Crystal	Space group	System	Functional	Calculated energy band gap [eV]
LiGeTaO5	Cc	start: r²SCAN	GW (G0W0 from r2SCAN)	6.1